H-terminated Si(100)-(2×1) (one H per dimer atom), band of the antisymmetric C-H stretch of CH2 bonded to C and N (one mode per cell) at the reacting site after the step Si-H* + Hf(NEtMe)4 → Si-Hf(NEtMe)3* + HNEtMe, lateral cell size 1.2 nm² by DFT (PBEsol) (remark: not checked against measurements; the product may have lower forms; rough, from few k-points) → absolute IR intensity A per cell (E ∥ surface, both directions summed) 72 km/mol
amorphous SiO2 with a surface OH density of 4.1 nm⁻², band of the umbrella of CH3 bonded to O (2 modes per cell) at the reacting site after the step O-H* + SiPh(OMe)3 → O-SiPh(OMe)2* + MeOH, lateral cell size 1.5 nm² by r2SCAN+rVV10 (remark: not checked against measurements; one small patch, and a learned potential made the glass; the product may have lower forms) → infrared band strength per cell for out-of-plane polarisation 0.5 km/mol